Task: estimate the DFT (r2SCAN) result for the (110) surface of Cs2Ba4NiZn4Si29 (I-4) (no spin).
Answer: surface energy per unit area 0.94 J/m2